First-principles data

With PBE, we obtain for N_O in magnesia in R-3m, no. 166 (under -2.4% of biaxial strain in the (111) plane, 1 in 16) a net spin magnetic moment per cell of 1 μ_B and a max. atomic spin moment ms of 0.445 μ_B.

Calculations on a freestanding sheet of Ge4H (with F for the outermost H) with PBE yield an electron work function of 7.06 eV.

Calculations on a freestanding sheet of tungsten trisulphide in P4/ncc, no. 130 (2 layers) with HSE06@PBE yield a theoretical smallest direct gap of 1.576 eV.

Calculations on a neutral Ni-on-Al antisite (next to 6 Co and 2 Ni) in Co2Ni3Al5 in Cmmm (40-atom cell, from the pure elements) with r2SCAN+rVV10 (remark: doubtful: it includes the strain energy of another functional's geometry) yield a ΔEf of 1.70 eV.

Calculations on the (100) face of CoCuAl2 in Pmn2_1, no. 31 (4.1 Å film) with PBEsol yield a DOS near EF (about ±0.2 eV) of 0.638 states/eV per atom.

With LDA, we obtain for neutral V_Mo (site 1 of 4) in Mo4SSe7 in P3m1, no. 156 (36-atom cell, from the pure elements) (remark: doubtful: it includes the strain energy of another functional's geometry) a ΔEf of 5.47 eV.

In the lab, KTa0.5Nb0.5O3 (alloy) shows a band gap of 3.6 eV. With PBE, we obtain for K2TaNbO6 in P4/mmm, no. 123 a theoretical band gap of 1.80 eV.

Calculations on a freestanding sheet of FeAsTe3 with PBE (remark: doubtful) yield a DOS near EF (about ±0.4 eV) of 0.670 states/eV per atom and a spin polarization P close to the Fermi level of -55.69 %.